Computed values

HfRbCsO3 (P2_1/m) | r²SCAN | formation enthalpy: -2.70 eV per atom
InLi2Sb (Fm-3m) | r2SCAN+rVV10 | atomic volume: 20.7 A^3/atom
LiNaK2O2 (Ibam) | r²SCAN | net magnetization: 0.00 μ_B/atom
TlZn4As3 (Amm2) | HSE06 | calculated smallest valence-to-conduction band separation at the same k-point: 0.61 eV
PdCoFe2 (Fm-3m) | r²SCAN | formation enthalpy: -0.01 eV per atom
BiAuSe2 (P-3m1) | HSEsol | formation enthalpy: -0.10 eV per atom
NpUFr2O6 (Fm-3m) | r2SCAN+U | net magnetization: 0.10 μ_B/atom
NiCo2MnY2 (C2/m) | r²SCAN | maximum atomic magnetic moment μ_max: 3.33 μB | magnetization: 0.60 T | magnitude of the spin polarisation of the Fermi-level density of states: 50 % | min(E_non-FM) − EFM: 24 meV per magnetic atom